r²SCAN run on zeta-Ta₄C₃(0001) (R3̄m) finished: surface formation energy = 2.8 J/m^2
r2SCAN+D4 run on ZrAs3 (P21/m), (001) surface finished: surface formation energy = 0.3 J/m^2
r2SCAN+U run on Y₂NiHfO₆(010) (P2₁/c) finished: surface formation energy = 1.5 J/m^2
r2SCAN+U run on Sr₅Cu₂O₈(101) (I4/mmm) (remark: may be polar) finished: surface formation energy = 1.2 J/m^2
r2SCAN+rVV10 run on tetragonal scheelite BiVO4 (I41/a), (001) surface finished: surface formation energy = 0.6 J/m^2
r²SCAN run on Fe3Co4Ge (P4/mmm), (113) surface finished: surface formation energy = 2.5 J/m^2
r²SCAN run on Mg₂Co₅SiB₂(310) (P4/mbm), ISPIN = 1 finished: surface formation energy = 2.6 J/m^2
r²SCAN run on Ag3TaTe4 (I-42m), (101) surface finished: surface formation energy = 0.1 J/m^2
r²SCAN run on Mn₉Cu₂Al₅(113) (P4mm) finished: surface formation energy = 1.7 J/m^2
r²SCAN run on PtCu(211) (Fd3̄m) finished: surface formation energy = 1.9 J/m^2
r²SCAN run on La5NSe4 (P-1), (103) surface finished: surface formation energy = 0.6 J/m^2
r²SCAN run on Ge₃Te₂O₁₂(101̄0) (P6̄) (remark: may be polar) finished: surface formation energy = 1.1 J/m^2
r²SCAN run on BaCu₂P₄(100) (Fddd) finished: surface formation energy = 0.6 J/m^2
r2SCAN+rVV10 run on Na₂Ba₉Sn₃O₄(001) (Cmmm) finished: surface formation energy = 0.7 J/m^2
r²SCAN run on HfZr₂CN₂(001) (Immm) finished: surface formation energy = 1.7 J/m^2
r2SCAN+U run on Ge₃Mo₂O₉(102) (P1̄) finished: surface formation energy = 1.3 J/m^2